Computed values

| compound | symmetry | functional | result |
|---|---|---|---|
| Hf2TiS6 | C2/m, #12 | r2SCAN+rVV10 | root-mean-square displacement of Hf along one axis at 0 K 0.035 Å; root-mean-square displacement of Ti along one axis at 0 K 0.055 Å; root-mean-square displacement of S along one axis at 0 K 0.049 Å |
| SrZnNiF6 | P-31c | r2SCAN+U | root-mean-square displacement of Sr along one axis at 0 K 0.042 Å; root-mean-square displacement of Zn along one axis at 0 K 0.044 Å; root-mean-square displacement of Ni along one axis at 0 K 0.043 Å; root-mean-square displacement of F along one axis at 0 K 0.067 Å |